Compound  Space group  Case  Functional  Theoretical energy band gap [eV]  expt.
stannite-type Cu2CdSnSe4  -  +4.5% shear strain between [100] and [001]  HSE  0.55  unstrained Cu2CdSnSe4 (tetragonal, I-42m): band gap = 0.96 eV
tetragonal Hg3WN4  I-42m, no. 121  +2% uniaxial strain along [001], other dimensions held  HSE  0.73  -